Computed values

[r2SCAN meta-GGA] Co1 Sn2 Y1 [#71]: E_form = -0.40 eV/atom
[HSE06 hybrid DFT] As1 F3 O4 Sn3 [#146]: calculated lowest direct bandgap = 4.69 eV, calculated band gap including spin-orbit coupling = 4.60 eV, calculated minimum vertical band gap in the presence of SOC = 4.63 eV
[r2SCAN+rVV10] Cu2 Ge1 Te3 [#1]: centre of gravity of the occupied Te 5s states with respect to the Fermi energy = -12.00 eV, occupation n_5p per Te atom = 4.4, centre of gravity of the occupied Te 5p states with respect to the Fermi energy = -3.62 eV
[r2SCAN meta-GGA] NiPd [Pmma]: unscreened Drude plasma energy = 5.81 eV, minimum principal-axis bare plasma energy ħω_p,min = 5.60 eV, energy of the lowest plasmon mode = 7.83 eV, Q_LSP (−ε′/ε″) at 633 nm = 0.56, opaque-surface solar absorptance α_sol = 30 %, daylight transmittance of a 10 nm film = 23 %